BeWB4 in P-6m2 | DFT (r2SCAN) | density 8.15 g/cm³ | energy above competing phases 170 meV/atom | cohesive energy 6.16 eV/atom | states at Fermi level 0.06 per eV per atom